Formula & Space group & Case & Method & Remark & Volume [Å³/atom] \\
\hline
SnWO$_5$ & Pmn2$_1$ & under biaxial strain of -2% in the (001) plane & SevenNet-0 (machine-learned potential) & doubtful & 14.4 \\
ordered Sn$_{0.1}$Ge$_{0.9}$ & Cm & - & GGA-PBEsol & - & 24.2 \\
ordered Si$_{0.625}$Ge$_{0.375}$ & P-43m & at a pressure of 2 GPa & GGA-PBEsol & - & 20.5 \\
PbTiN2 & P4/nmm & - & GGA-PBEsol & - & 14.1 \\
Cs$_2$OsBr$_6$ & Fm-3m & - & GGA-PBEsol & - & 32.7 \\
Ti$_4$CrN$_3$ & P6$_3$/mmc & - & PET-OMat-S (machine-learned potential) & - & 11.1 \\
AlBAsSb & R3m & - & GGA-PBE & - & 21.2 \\
HfSn$_2$PtSe$_8$ & C2/m & - & MACE-MPA-0 (machine-learned potential) & - & 26.9 \\